When a complex of S on the O site and the O self-interstitial (S_{O}–O_{i}) in quartz (silica) [P3221, no. 154] (defect charge -1, electron spin 1/2, point symmetry ~C1) is calculated with DD-PBE0 on HSE06 geometries (remark: this charge is never the stable one), the net spin on all the O atoms is 0.25 electrons, the net spin on all the S atoms is 0.77 electrons and the net spin on all the Si atoms is -0.01 electrons.

We ran HSE06 on Zn on the Ti site (ZnTi) in rutile (titanium dioxide) (-1 charge state, S = 1/2, symmetry close to Cs) (remark: this charge is never the stable one) and found that its net spin on all the O atoms is 1.05 electrons, its net spin on all the Ti atoms is -0.06 electrons and its net spin on all the Zn atoms is 0.00 electrons.

When a complex of Sc on the Zr site and an O vacancy (ScZr–VO) in monoclinic zirconia [P21/c, no. 14] (charge state +2, total spin 1/2, O site with CN = 3 (avg. O–Zr 2.09 Å), point group ≈ C1) is calculated with DD-PBE0 on HSE06 geometries, the net spin on all the O atoms is 1.03 electrons, the net spin on all the Sc atoms is -0.01 electrons and the net spin on all the Zr atoms is -0.02 electrons.

When a complex of P on the Si site and Y on the Zr site (PSi–YZr) in zircon-type ZrSiO4 (+1 charge state, S = 1/2, symmetry close to Cs) is calculated with DD-PBE0 on HSE06 geometries, the net spin on all the O atoms is 1.04 electrons, the net spin on all the P atoms is 0.00 electrons, the net spin on all the Si atoms is -0.02 electrons, the net spin on all the Y atoms is -0.01 electrons and the net spin on all the Zr atoms is -0.01 electrons.